KMn2SbO (#107) | r²SCAN+rVV10 | density: 4.44 g/cm³ | cohesive energy: 3.54 eV/atom | states at Fermi level: 0.152 per eV per atom
SrOs2Al2B (#123) | r2SCAN | shear modulus: 92 GPa | Young's modulus: 224 GPa
K3Ru2O8 (#166) | r2SCAN (remark: the magnetic order is undecided) | magnetic moment: 0.23 μB/atom
Mn3O5 (P-1) | r2SCAN | calculated band gap: 0.84 eV
Ca2Be3O5 (#113) | r2SCAN | formation energy: -2.90 eV/atom
ScNiP (#187) | r2SCAN | magnetic moment: 0.00 μB/atom
Cs3Rb2Ca2Cl9 (#36), without spin polarization | r²SCAN+rVV10 | density: 2.84 g/cm³ | cohesive energy: 3.77 eV/atom
VCoNi2 (#139), without spin polarization | r2SCAN | bulk modulus: 250 GPa
TaIr2 (P63/mmc) | r2SCAN | magnetic moment: 0.00 μB/atom
MnP2O7 (#12) | r²SCAN+U | density: 2.56 g/cm³ | energy above competing phases: 87 meV/atom
YNiTl2 (#63) | r2SCAN | formation energy: -0.23 eV/atom
EuZnH4 (I41/a) | r2SCAN | volume: 11.7 Å³/atom
MnVF6 (#148) | r²SCAN+U | volume: 13.2 Å³/atom
Zr5Pt3B (P63/mcm) | r2SCAN | formation energy: -0.93 eV/atom
potassium aluminum hydride (KAlH4) (#62) | r2SCAN | magnetic moment: 0.00 μB/atom
Sr2MgO2Cl2 (#12) | HSE06 | calculated band gap: 5.21 eV
GdMgRh2 (#225) | PBE | density: 8.92 g/cm³ | energy above competing phases: -23 meV/atom | cohesive energy: 4.80 eV/atom | states at Fermi level: 0.41 per eV per atom
RbSiF5 (#46) | PBE0 | calculated least direct gap: 10.20 eV | density: 3.30 g/cm³
CaPb(CN2)2 (#166) | r2SCAN | electronic permittivity by r2SCAN: 4.26
diphosphorus tetrachloride (P2Cl4) (#2) | r²SCAN+D4 | formation energy: -0.72 eV/atom
ErRuSn (#62) | PBE | bulk modulus: 107 GPa
LiMg2PtIn2 (#22) | PBE | formation energy: -0.36 eV/atom
KSnP (#186) | PBE | volume: 30.6 Å³/atom
BaZnGa (P63/mmc) | r2SCAN | volume: 28.7 Å³/atom